Computed values

Compound, Case, Theory, Remark, Result
gaseous BEt3, name: triethylborane, r2SCAN-D4//ωB97X-D3(BJ), -, IE_ad 8.73 eV
gaseous HfCl4(C2H4), name: tetrachloro(ethylene)hafnium, ωB97M-V//ωB97X-D3(BJ), not checked against measurements; DFT may falsely share the charge between the ion's pieces, first adiabatic ionization energy (cation fragmented but still loosely held together) 9.78 eV
gaseous SiH2F, name: fluorosilyl radical, CCSD(T)//ωB97X-D3(BJ), -, IE_ad 8.05 eV; electron affinity (adiabatic) 1.46 eV
gaseous NF2Br, name: bromodifluoroamine, B2GP-PLYP-D3(BJ)//ωB97X-D3(BJ), not checked against measurements, IE_ad 10.82 eV; EA_v 0.54 eV; EA_ad (anion is a loosely bound fragment complex) 2.51 eV
gaseous SiF, name: fluorosilylidyne radical, r2SCAN-D4//ωB97X-D3(BJ), -, IE_ad 7.56 eV
gaseous N2H, name: diazenyl radical, ωB97M-V//ωB97X-D3(BJ), the neutral has a lower form, IE_ad 8.27 eV
gaseous ZnMe(NMe3), name: methyl(trimethylamine)zinc, ωB97M-V//ωB97X-D3(BJ), not checked against measurements, IE_ad 4.67 eV
gaseous (CH3)2NCH2C(CH3)2, -, ωB97M-V//ωB97X-D3(BJ), not checked against measurements, adiabatic ionization energy (AIE) including structural rearrangement of the cation 5.41 eV
gaseous AsCl2(NEt2), name: dichloro(diethylamino)arsine, r2SCAN-D4//ωB97X-D3(BJ), not checked against measurements; the ion is at best metastable, IE_ad 7.97 eV
gaseous ZrCl2(NHtBu), name: (tert-butylamido)dichlorozirconium, ωB97M-V//ωB97X-D3(BJ), not checked against measurements, adiabatic ionization energy (AIE) including structural rearrangement of the cation 6.59 eV
gaseous AlH2(NiPr2), name: (diisopropylamido)dihydridoaluminium, B2GP-PLYP-D3(BJ)//ωB97X-D3(BJ), not checked against measurements, IE_ad 7.59 eV
gaseous GaMe2(nPr), name: dimethyl(propyl)gallium, CCSD(T)//ωB97X-D3(BJ), not checked against measurements, IE_ad 8.17 eV
gaseous (CH3)2CHNHC(CH3)NC(CH3)2, -, ωB97M-V//ωB97X-D3(BJ), not checked against measurements, IE_ad 4.73 eV
gaseous Fe, name: iron atom, ωB97M-V//ωB97X-D3(BJ), not checked against measurements; a ground state's spin is unsure, IE_ad 8.07 eV
gaseous (CH3)2CHNC(CH3)NH, -, ωB97M-V//ωB97X-D3(BJ), not checked against measurements, adiabatic ionization energy (AIE) including structural rearrangement of the cation 5.63 eV
gaseous PBr3, name: phosphorus tribromide, r2SCAN-D4//ωB97X-D3(BJ), not checked against measurements, IE_ad 9.11 eV; EA_v 0.43 eV; electron affinity (adiabatic) 1.85 eV; VDE of the anion 3.43 eV
gaseous FeOBr, name: bromooxoiron, B2GP-PLYP-D3(BJ)//ωB97X-D3(BJ), not checked against measurements; the double hybrid and the other functionals disagree; spin-contaminated, IE_ad 11.04 eV
gaseous Al(NMe2)3, name: tris(dimethylamido)aluminium, PBE0-D3(BJ)//ωB97X-D3(BJ), not checked against measurements, IE_ad 7.37 eV
gaseous CH3NC(CH3)CHCCH3, -, ωB97M-V//ωB97X-D3(BJ), not checked against measurements, adiabatic ionization energy (AIE) including structural rearrangement of the cation 5.05 eV
gaseous CH3CH2CCCH2, -, ωB97M-V//ωB97X-D3(BJ), not checked against measurements, IE_ad 7.68 eV
gaseous LaBr2, name: lanthanum dibromide, B2GP-PLYP-D3(BJ)//ωB97X-D3(BJ), not checked against measurements, IE_ad 5.95 eV; EA_v 1.25 eV; electron affinity (adiabatic) 1.37 eV; VDE of the anion 1.42 eV
gaseous GeMe2(NSi2H6), name: (disilylamido)dimethylgermanium, ωB97M-V//ωB97X-D3(BJ), not checked against measurements, IE_ad 6.08 eV
gaseous GeCl2(StBu), name: (tert-butanethiolato)dichlorogermanium, ωB97M-V//ωB97X-D3(BJ), not checked against measurements, IE_ad 7.36 eV
gaseous ZrF, name: zirconium monofluoride, PBE0-D3(BJ)//ωB97X-D3(BJ), not checked against measurements; a ground state's spin is unsure, IE_ad 6.55 eV; EA_v 0.96 eV; electron affinity (adiabatic) 0.99 eV
gaseous SiH2(OPh), name: dihydrido(phenoxo)silicon, ωB97M-V//ωB97X-D3(BJ), not checked against measurements, IE_ad 6.92 eV
gaseous Ni(CO)2, name: dicarbonylnickel, ωB97M-V//ωB97X-D3(BJ), "unsure, as CCSD(T) disagrees; the double hybrid and the other functionals disagree", IE_ad 7.22 eV
gaseous NHBr2, name: dibromoamine, B2GP-PLYP-D3(BJ)//ωB97X-D3(BJ), not checked against measurements, IE_ad 9.13 eV; EA_v 0.65 eV; EA_ad (anion is a loosely bound fragment complex) 2.26 eV; vertical electron detachment energy of the weakly bound anionic fragment complex 3.93 eV
gaseous MoF3Cl2, name: dichlorotrifluoromolybdenum, CCSD(T)//ωB97X-D3(BJ), not checked against measurements, IE_ad 9.55 eV; EA_v 3.18 eV; electron affinity (adiabatic) 3.71 eV; VDE of the anion 4.09 eV
gaseous W(O)H(OiPr), name: hydrido(isopropoxo)oxotungsten, ωB97M-V//ωB97X-D3(BJ), not checked against measurements, IE_ad 7.63 eV
gaseous Sb(SiMe3)2, name: bis(trimethylsilyl)antimony, r2SCAN-D4//ωB97X-D3(BJ), not checked against measurements; a ground state's spin is unsure, IE_ad 7.15 eV
gaseous B(CH2Ph)Cl, name: (benzyl)chloroboron, ωB97M-V//ωB97X-D3(BJ), not checked against measurements, adiabatic ionization energy (AIE) including structural rearrangement of the cation 6.09 eV
gaseous Mo(CO)2(NH3), name: amminedicarbonylmolybdenum, ωB97M-V//ωB97X-D3(BJ), "not checked against measurements; unsure, as CCSD(T) disagrees; a ground state's spin is unsure", IE_ad 6.05 eV